DFT results

Formula & Space group & System & Theory & Remark & Result \\
\hline
CsAsH & C2/m & (010) slab, 11.3-Å-thick slab & DFT (PBEsol) & - & VBM depth below vacuum 2.13 eV \\
Ge2SeTe & Pmc21 & - & MS2 & doubtful: it includes the strain energy of another functional's geometry & ΔEf -0.09 eV/atom \\
lithium ruthenium oxide LiRuO3 & R-3c & Na_{Li} center, site fraction 1/8 & WC & doubtful: a missing or small moment may come from starting with too little spin, or none & average DOS within approximately ±0.4 eV of the Fermi level 0.623 states/eV per atom \\
Ga5AlAs2Sb4 & Cm & neutral Ga-on-As antisite (next to 4 Ga), 36-atom cell, from the pure elements & hybrid DFT (HSE06) & doubtful: it includes the strain energy of another functional's geometry & energy of formation 2.07 eV \\
SrYAgSTe2 & Cmcm & - & DFT (PBEsol) & - & K0 50 GPa \\
CeSbTe & P4/nmm & (101) slab, 7.8-Å-thick slab & DFT (PBEsol) & - & average nearest-neighbor distance 3.038 angstrom; height difference between the highest and lowest nuclei in the film 6.933 angstrom; shortest interatomic distance 2.909 angstrom \\
AgSbF6 & Fm-3m & - & DFT (LDA) & doubtful: it includes the strain energy of another functional's geometry & ΔEf -2.05 eV/atom \\
Cu2InSe2S & Cc & neutral S_{Se} center (next to 2 Cu and 2 In), 36-atom simulation cell & DFT (r2SCAN) & - & average outward relaxation of the first-neighbor shell around the defect -0.099 angstrom; largest displacement of a host atom 0.136 angstrom \\
FePd5 intermetallic & Cmmm & (010) slab, 17.2-Å-thick slab & hybrid DFT (HSE06) & - & calculated E_gap 0.00 eV \\
Zn2SeTe & Cm & - & HISS & - & electron band mass 0.13 mₑ \\
MgCd2HgSe4 & I-42m & Zn substituting for Hg, 1 in 5 & hybrid DFT (HSE06) & - & calculated largest Eg near the Fermi energy 1.756 eV; calculated highest occupied to lowest unoccupied eigenvalue gap 1.756 eV \\
laitakarite (Bi4Se3) & R-3m & W substituting for Bi (3-fold site), 1 in 16 & rVV10 & doubtful: the moment doesn't fit the electron count, so bands are partly filled on this k-mesh & total magnetization of the cell 2.797 μ_B; largest atomic spin magnetic moment 1.829 μ_B \\
La3GeS2 & Immm & (001) slab, 18.8-Å-thick slab & hybrid DFT (HSE06) & - & average DOS within approximately ±0.2 eV of the Fermi level 0.300 states/eV per atom \\
Y3CuAl3Ge2 & P-62m & (10-10) surface, 6.0 Å film & DFT (r2SCAN) & - & work function Φ 3.14 eV \\
magnesium silicide Mg2Si & Fm-3m & (111) slab, 7.3-Å-thick slab & r2SCAN+rVV10 & - & specific surface energy 0.78 J m⁻² \\
Nb2TaMo intermetallic & Fm-3m & - & MS1 & - & calculated E_gap 0.00 eV \\
Nb2CuCS2 & P3m1 & Ta substituting for Nb (3-fold site), 1 in 8 & BEEF-vdW & doubtful: it includes the strain energy of another functional's geometry & substitutional energy 0.12 eV \\
lanthanum chromium iron boride La2CrFeB8 & Amm2 & - & TPSS & - & net spin moment 0.16 Bohr magnetons per atom \\
In5AlAs3Sb3 & Amm2 & neutral Al_{Sb} center (6-fold site), 24-atom host supercell, chemical potentials taken from the elemental phases & DFT (r2SCAN) & doubtful & energy of formation 0.84 eV \\
Y4Sb3Bi & Pm-3m & neutral Sb_{Bi} center, 32-atom simulation cell & DFT (PBEsol) & - & calculated highest occupied to lowest unoccupied eigenvalue gap 0.000 eV \\
nickel zinc antimonide Ni9ZnSb2 & P4/mmm & Sn_{Zn} center, site fraction 1/4 & r2SCAN+rVV10 & doubtful: it includes the strain energy of another functional's geometry & substitutional energy 0.05 eV \\
Sn2Pt3SSe9 & P3m1 & neutral v_{Se} center (site 7 of 9), 45-atom host supercell, chemical potentials taken from the elemental phases & r2SCAN+rVV10 & doubtful: it includes the strain energy of another functional's geometry & energy of formation 1.52 eV \\
tantalum niobium molybdenum sulfide TaNb2MoS8 & P1 & Fe_{Nb} center (site 2 of 2), site fraction 1/4 & rVV10 & - & average DOS within approximately ±0.4 eV of the Fermi level 0.489 states/eV per atom; spin polarization ratio near the Fermi energy 8.66 %; total magnetization of the cell 0.748 μ_B; largest atomic spin magnetic moment 0.637 μ_B \\
cobalt palladium oxide CoPdO3 & R-3 & neutral O_{i} center, 40-atom host supercell, chemical potentials taken from the elemental phases & DFT (LDA) & doubtful: it includes the strain energy of another functional's geometry & energy of formation 1.57 eV \\
AgAl6 intermetallic & R-3m & neutral v_{Al} center (site 3 of 3), 28-atom simulation cell & hybrid DFT (HSE06) & - & average DOS within approximately ±0.4 eV of the Fermi level 0.310 states/eV per atom \\
PdZn3 & C2/m & neutral Zn vacancy (site 3 of 3), 32-atom cell & GAM & - & average DOS within approximately ±0.4 eV of the Fermi level 0.306 states/eV per atom \\
BaCuAs & P213 & (001) surface, 13.2 Å film & HSEsol & - & VBM depth below vacuum 3.23 eV \\
Zr4SnC2Se & P-6m2 & neutral v_{Zr} center (site 2 of 2), 32-atom host supercell, chemical potentials taken from the elemental phases & optB86b-vdW & doubtful: it includes the strain energy of another functional's geometry & energy of formation 4.64 eV \\
tantalum tungsten germanide TaWGe & P-62m & (10-10) slab, 6.1-Å-thick slab & v2-sregTM & - & work function Φ 4.73 eV \\
Ba4P2S & I41/amd & neutral v_{Ba} center, 28-atom simulation cell & DFT (r2SCAN) & doubtful: differences from other cells or methods may come from unequal k-meshes, smearings or other settings & largest atomic spin magnetic moment 0.547 μ_B \\
EuPt4In intermetallic & F-43m & - & DFT (r2SCAN) & - & average DOS within approximately ±0.4 eV of the Fermi level 1.435 states/eV per atom; spin polarization ratio near the Fermi energy 75.08 %; largest atomic spin magnetic moment 6.376 μ_B \\
potassium sodium gold phosphide KNa2Au3P2 & R-3m & - & DFT (PBEsol) & - & elastic stiffness constant C44 16.55 GPa; ν (Hill average) 0.326; polycrystalline longitudinal sound velocity 2.848 km/s; vt (polycrystal) 1.448 km/s; Debye characteristic temperature from elastic data 170.6 K \\